First-principles data

PBEsol on r2SCAN+rVV10 geometries gives polar orthorhombic Pca2₁ Hf₀.₅Zr₀.₅O₂ with Gd on an Hf site paired with a vacant O site at the 180° domain wall on (100) (tetragonal-reversing, in-register wall, planar cation ordering alternating along c, q=+1, defect at (0, 0, 0) and (0.25, -0.25, 0.25) in non-polar parent coordinates, O(3-fold) site, wall area per defect 51 Å², cross-plane O path for wall motion) (remark: not checked against measurements; the wall slides freely from some places; a well on the path isn't counted; uncorrected for its images' field, which can attract the wall) an overall energy barrier for the domain wall to pass the defect, easier direction of 1.362 eV and a maximum cumulative energy rise as the domain wall passes the defect, harder direction of 1.383 eV. r2SCAN meta-GGA gives Ti2AlN [P63/mmc] (MAX-phase structure, in tension along [2-1-10], other stresses relaxed) (remark: past the first instability in r2SCAN) a Cauchy stress at 20% tensile strain of 32.5 GPa, a Cauchy stress at 22.5% tensile strain of 34.1 GPa, a Cauchy stress at 25% tensile strain of 34.7 GPa and a Cauchy stress at 26.2% tensile strain of 34.4 GPa.